Crystal  Case  Method  Remark  Result
reaction 1/2 [RuCl2(CO)3]2(g) + 2 HI(g) → Ru(s) + 3 CO(g) + I2(g) + 2 HCl(g)  -  ωB97M(2) with measured sublimation enthalpies  the same calculation in ωB97M-V missed its lab check  reaction enthalpy at 298 K 2.70 eV
a-GaZnO (Ga:Zn = 5:1)  O atom (bonded to 2 Ga and 1 Zn at 1.85 to 2.02 Å), no defects, quench #1  HSE06 on r2SCAN geometries  such values missed their lab check; a learned potential made the glass  quadrupole coupling C_Q of ¹⁷O 6.14 MHz
antipolar Pbca phase of HfO2 with 6.25% cation-site Y and 3.12% anion-site F substitution  fully relaxed, single Hf30Y2O62F2 SQS  r2SCAN+rVV10  not checked against measurements  energy relative to the polar Pca21 phase -16.9 meV per formula unit
a-Si3N4 with 4.3 NH2/nm² and 4.3 NH/nm²  inhibitor layer of methanesulfonic acid (bound by MeSO3H + NH2* → CH3SO3* + NH3), surface cell area 1.16 nm²  rev-vdW-DF2//r2SCAN+rVV10  r2SCAN+rVV10 missed its lab check on layers' densities and losses; one patch of a glass that a learned potential made; the slab has a lower form  saturation coverage (until sites run out or further molecules gain over 0.8 eV less than the first) 3.4 molecules per nm²